hexagonal TaN (space group P-6m2), WC-type, [2-1-10] tension under a constant hydrostatic tensile stress of 2 GPa, other stress components relaxed, stress and strain relative to the hydrostatic state by r²SCAN => strain enthalpy at 1% tensile strain 1.9 meV per atom, strain enthalpy at 2.5% tensile strain 11.7 meV per atom, strain enthalpy at 5% tensile strain 45.1 meV per atom, strain enthalpy at 7.5% tensile strain 96.7 meV per atom, strain enthalpy at 10% tensile strain 163.1 meV per atom, strain enthalpy at 12.5% tensile strain 241.4 meV per atom